ilmenite-type magnesium metagermanate was studied in r2SCAN meta-GGA, where its hole effective mass in the ab plane equals 2.9 m0 and its mh* (∥ c) equals 4.9 m0. Within r2SCAN meta-GGA, Li4GeRuO6 (C2) is found to have an effective hole mass parallel to b of 2.6 m0, a mh at 8° to [100] of 2.8 m0 and a mh at 8° to the (001) plane normal of 9.7 m0.